Computed values

formula	symmetry	method	remark	formation energy [eV per atom]
BaSr2Lu4O9	R32	hybrid DFT (HSE06)	-	-3.33
monoclinic Sn4PtS5Se5	Cm	optPBE-vdW	doubtful: it includes the strain energy of another functional's geometry	-0.40
Sn4ZrGeS12	C2/m	rev-vdW-DF2	-	-0.65
orthorhombic NbV2W3Mo6	Cmmm	hybrid DFT (HSE06)	doubtful: it includes the strain energy of another functional's geometry	-0.06
tetragonal SrNiSn3	I4mm	DFT (r2SCAN)	-	-0.45
Zr4Ir3PtGa2Al2	Imm2	DFT (r2SCAN)	-	-0.94
hexagonal BeZn2STe2	P6_3mc	hybrid DFT (HSE06)	-	-0.66
tetragonal Ti2IrGe2	P4/mnc	DFT (r2SCAN)	-	-0.68
Pt8Al	I4/mmm	r²SCAN+SOC	doubtful: it includes the strain energy of another functional's geometry	-0.31
trigonal Li3YAs2	P-3m1	vdW-DF3-opt2	doubtful: it includes the strain energy of another functional's geometry	-1.07
tetragonal Nb2Rh	I4/mcm	DFT (PBEsol)	-	-0.26
tetragonal WTi3C4	I4/mmm	DFT (PBEsol)	-	-0.78
tetragonal CaMgBi	I4/mmm	DFT (r2SCAN)	-	-0.72
orthorhombic Sc2NiIn2Sn4	Cmmm	hybrid DFT (HSE06)	doubtful: it includes the strain energy of another functional's geometry	-0.40
orthorhombic Sc3Ru2Co	Cmmm	DFT (r2SCAN)	-	-0.48
Mg4Cu5Zn	P4/mmm	vdW-DF2	doubtful: it includes the strain energy of another functional's geometry	-0.14